DFT results

An H atom (neighbours Zn at 1.61 Å (which has 2 O), In at 1.83 Å (4 O); nearest O at 2.48 and 2.81 Å) at an O vacancy holding one H (charge 0; as H on metal; the missing O was bonded to 2 In and 1 Zn; nearest metals Zn at 1.8 Å, In at 2.1 Å, In at 2.4 Å, Zn at 2.9 Å and Ga at 3.6 Å) in amorphous In-Ga-Zn oxide (In:Ga:Zn = 2:1:2) was studied in LAK on r2SCAN geometries (remark: not checked against measurements; a learned potential made the glass; this form is never the stable one in HSE06), where its one-third of the trace of the ¹H hyperfine tensor equals 69.7 MHz, its principal hyperfine parameter A<sub>ii</sub> of ¹H (smallest in magnitude) equals 67.2 MHz, its ¹H hyperfine coupling tensor principal component (intermediate in magnitude) equals 68.5 MHz and its ¹H HFCC (largest-magnitude principal component) equals 73.5 MHz.

MoO2Cl2 adsorbed on a full inhibitor layer of chlorotrimethylsilane (bound by SiMe3Cl → SiC3H9* + Cl*; 2.0 per nm²) on bare Mo(110) slab (1.54 nm² supercell) was studied in transition-state theory on optB88-vdW//r2SCAN+rVV10 (remark: not checked against measurements; the inhibitors move aside, over an unknown barrier; with estimated vibrations), where its Arrhenius activation energy of molecular desorption at 400 °C equals 3.52 eV, its log10 of the rate constant for non-dissociative desorption in s⁻¹ at 250 °C equals -15.8, its log10 of the rate constant for non-dissociative desorption in s⁻¹ at 400 °C equals -8.2 and its log10 of the rate constant for non-dissociative desorption in s⁻¹ at 550 °C equals -3.4.

A Cl<sub>i</sub> center in N1 Ta1 in No. 189 (Cl on the N site with the host atom pushed off it, p(Cl<sub>2</sub>) = 1 bar, assuming no compound formation) was studied in r2SCAN (remark: not checked against measurements; the small cell strains the interstitial, raising its energy), where its log₁₀ solubility of Cl (Cl/host atomic ratio) at 100 °C equals -95.2, its log₁₀ solubility of Cl (Cl/host atomic ratio) at 400 °C equals -55.0 and its log₁₀ solubility of Cl (Cl/host atomic ratio) at 800 °C equals -36.2.

Within transition-state theory on HSE06-D3(BJ)//r2SCAN+rVV10, the reaction PH2* → PH* + H* (decomposition of an adsorbed fragment; the group's H moves to a surface Ge atom that is bonded to its site, and its P atom bonds to a surface Ge atom that is bonded to its site) at neighbouring atoms of two dimers in one row (Ge-PH2 and Ge-H) on otherwise adsorbate-free Ge(001)-(2×1) (2.56 nm² surface cell) (remark: r2SCAN+rVV10 missed its lab check on barriers) is found to have a log10(k/s⁻¹) at 300 °C of 4.5, a log10(k/s⁻¹) at 400 °C of 5.7 and a log10(k/s⁻¹) at 500 °C of 6.6.

Ce-doped monoclinic Hf<sub>0.5</sub>Zr<sub>0.5</sub>O<sub>2</sub> (P21/c) with 6.25% of cation sites substituted (polar-phase (001) in-plane lattice, ε<sub>∥</sub> = +3%, this phase in its lowest-energy epitaxial orientation, single quasirandom Hf<sub>15</sub>Zr<sub>15</sub>Ce<sub>2</sub>O<sub>64</sub> supercell) was studied in r2SCAN (remark: not checked against measurements), where its pseudocubic short-axis length equals 5.133 Å, its median of the three pseudocubic lattice parameters equals 5.231 Å and its largest pseudocubic lattice parameter equals 5.445 Å.

an O vacancy in amorphous In-Ga-Zn oxide (In:Ga:Zn = 1:3:6) (154-atom sample no. 1) was studied in HISS (remark: a learned potential made the glass; not checked against measurements), where its CTL (+2/0) depth from the CBM, most stable site at each charge equals 0.32 eV.

Within HSE06 on r2SCAN geometries, Cd on Zn's site at the I2 stacking fault on (0001) in ZnO in P63mc (charge 0) (remark: not checked against measurements) is found to have a segregation energy at the site closest to the fault plane (negative = bound) of -0.032 eV.

Within ωB97M-V/SMD//B3LYP-D4, the aqueous cleavage of the Si-O bond of Si(OH)2-O in the ring Si(OH)2O(SiH2O)2 (a cluster model of strained SiO2) by HF with H3O⁺ (1 M pre-complexed etchant, +3 explicit H2O, associative route) (remark: this method missed its lab check) is found to have a gas-phase electronic energy component of the Gibbs free energy of activation at 25 °C of 7.3 kJ mol⁻¹, an implicit solvation contribution to the free energy barrier at 25 °C of -22.1 kJ mol⁻¹, a zero-point component ΔE<sub>ZPE</sub> of the Gibbs activation energy at 25 °C of 17.8 kJ mol⁻¹, a thermal enthalpy contribution to the Gibbs free energy of activation at 25 °C of -2.6 kJ mol⁻¹ and an activation entropy term −TΔS‡ at 25 °C of 61.5 kJ mol⁻¹.

The V<sub>As</sub>-B<sub>Ga</sub> associate in zinc-blende GaAs (most favourable atomic arrangement for each defect charge) was studied in HSE06 (remark: a charge isn't stable at this strain), where its formation energy shift for q = +3 at E<sub>F</sub> = E<sub>V</sub> under -2% in-plane biaxial strain on (001), energetically preferred orientation equals 275 meV.

Within r2SCAN+rVV10//rev-vdW-DF2, the reaction Ir(MeCp)(cod)* → Ir(cyclo[C(CH2)CHCHCHCH])(cod)* + H* on Ir(111) precovered with 1.2 (MeCp) per nm² (1.61 nm² cell, cod: 1,5-cyclooctadiene) (remark: the same calculation in rev-vdW-DF2 missed its lab check on clean surfaces' barriers; any barrier to entering the layer is left out) is found to have a TS energy vs. gas-phase reactant of -0.64 eV.

Within LC-ωPBE-D3(BJ)/SMD//B3LYP-D4, H<sub>3</sub>PO<sub>4</sub>-mediated Si–N bond scission in the SiCN model cluster Si(NH<sub>2</sub>)<sub>3</sub>-NHSi(CH<sub>3</sub>)<sub>3</sub> in water (microsolvated by 3 extra waters, 1 mol/L etchant, associative route) (remark: this method missed its lab check; the change with temperature is unreliable; probably overstates the barrier, as another protonated group would leave first; ωB97M-V's Si-N barriers are far below those from measured etch rates) is found to have a lg(k/s⁻¹) per bond from Eyring theory at 80 °C and c(etchant) = 1 mol/L of 4.8 and a lg(k/s⁻¹) per bond from Eyring theory at 160 °C and c(etchant) = 1 mol/L of 6.6.

Rh_n (n = 3) on O-precovered Ru(0001) (¼ ML O in hcp hollows, 2×2 periodicity) (non-reacted adsorption configuration) was studied in RPBE (remark: the same calculation in r2SCAN+rVV10 missed its lab check; rests on an intact structure that is metastable against reacting with the surface), where its energy of the heaped or upright form less the flat-lying form equals 1.57 eV.